Q: What does PBE+D3(BJ) give for Se incorporated on the N sublattice in γ-Ge3N4 (1 in 16) (remark: doubtful: it includes the strain energy of another functional's geometry)?
A: The energy of substitution is 3.55 eV.

Task: estimate the PW91 result for Ge substituting for Si in CsCl-type RuSi [Pm-3m] (1 in 16) (remark: doubtful: it includes the strain energy of another functional's geometry).
Answer: energy of substitution 0.84 eV

Task: estimate the LDA result for Bi incorporated on the Ge sublattice in ilmenite-type MnGeO3 (1 in 8) (remark: doubtful: it includes the strain energy of another functional's geometry).
Answer: energy of substitution 3.52 eV

Task: estimate the r2SCAN+SOC result for Al substituting for Sn in SnSi3 [R-3m] (1 in 8) (remark: doubtful: it includes the strain energy of another functional's geometry).
Answer: energy of substitution -0.13 eV

Q: What does GGA-PBEsol give for Hg substituting for Li in LiBGeO4 [I-4] (under -1.2% of biaxial strain in the (001) plane, 1 in 8)?
A: The energy of substitution is 6.34 eV.

Q: What does SevenNet-l3i5+D3(BJ) (machine-learned potential) give for Cl incorporated on the O sublattice (next to 1 Si and 2 Sn) in Sn3SiO8 [Cmmm, #65] (1 in 16)?
A: The energy of substitution is 3.26 eV.

Q: What does PET-OMat-S (machine-learned potential) give for Sb incorporated on the As sublattice (next to 3 Hf and 6 Ru) in Ru3Hf3As2P [P3, #143] (1 in 6)?
A: The energy of substitution is 0.98 eV.

Task: estimate the MACE-MPA-0 (machine-learned potential) result for Ti incorporated on the Sb sublattice (site 1 of 3) in a sheet of BiSb3Se6 (1 in 6).
Answer: energy of substitution -1.91 eV

Q: What does GGA-PBE give for Cu incorporated on the Zn sublattice in In2ZnS4 [I41/amd, #141] (1 in 4) (remark: doubtful: it includes the strain energy of another functional's geometry)?
A: The energy of substitution is 1.70 eV.

Q: What does PET-OMAD-S (machine-learned potential) give for Hg substituting for Ga (site 5 of 5) in Ga5AlAs6 [P3m1] (1 in 15)?
A: The energy of substitution is 1.26 eV.

Q: What does LDA give for Al incorporated on the Ge sublattice (next to 3 Ge and 1 Sn) in SnGeSi [P3m1, #156] (1 in 8) (remark: doubtful: it includes the strain energy of another functional's geometry)?
A: The energy of substitution is 0.16 eV.

Q: What does PBE+D3(BJ) give for Sn substituting for In in InGaAl2O6 [R3] (1 in 4) (remark: doubtful: it includes the strain energy of another functional's geometry)?
A: The energy of substitution is 1.53 eV.

Q: What does GGA-PBEsol give for As incorporated on the Ge sublattice in WGeSi [I4mm, #107] (1 in 9)?
A: The energy of substitution is 0.44 eV.

Task: estimate the GGA-PBEsol result for Bi incorporated on the Ge sublattice in GeSnO4 [Cmmm, #65] (1 in 4).
Answer: energy of substitution 2.93 eV

Task: estimate the LDA result for Mg incorporated on the Sb sublattice (next to 3 S and 3 Te) in GeSb2S2Te2 [R3m, #160] (1 in 8).
Answer: energy of substitution -1.71 eV

Q: What does PET-MAD-S 1.6 (machine-learned potential) give for a substitutional As dopant in hexagonal diamond Sn [P63/mmc, #194] (1 in 36)?
A: The energy of substitution is 0.23 eV.

Q: What does r²SCAN give for P incorporated on the Te sublattice in a sheet of BiSbSe2Te (1 in 7)?
A: The energy of substitution is 1.17 eV.

Q: What does PBE+D3(BJ) give for Fe substituting for W (site 2 of 3) in W3MoS8 [Pmm2] (1 in 6)?
A: The energy of substitution is 2.69 eV.

Q: What does GGA-PBEsol give for Al incorporated on the Ti sublattice (site 1 of 2) in Ti2ZrHfSe8 [Pmm2, #25] (1 in 4) (remark: doubtful)?
A: The energy of substitution is 1.44 eV.

Q: What does GGA-PBE give for Co incorporated on the Ni sublattice in CrB-type NiB (1 in 12) (remark: doubtful: it includes the strain energy of another functional's geometry)?
A: The energy of substitution is -0.36 eV.

Q: What does BLYP+D3 give for Mg incorporated on the In sublattice in a sheet of GaInSSe (1 in 9) (remark: doubtful: it includes the strain energy of another functional's geometry)?
A: The energy of substitution is -0.68 eV.

Task: estimate the r²SCAN result for Zn incorporated on the Ni sublattice (site 2 of 2) in Ni4MgS8 [R-3m, #166] (1 in 8) (remark: doubtful: it includes the strain energy of another functional's geometry).
Answer: energy of substitution -0.61 eV

Q: What does GGA-PBE give for O incorporated on the N sublattice in WHfN2 [P-6m2, #187] (1 in 18)?
A: The energy of substitution is -0.21 eV.

Q: What does r2SCAN+rVV10 give for Pb substituting for In in InGa3Se2S2 [P3m1] (1 in 4) (remark: doubtful: it includes the strain energy of another functional's geometry)?
A: The energy of substitution is 1.88 eV.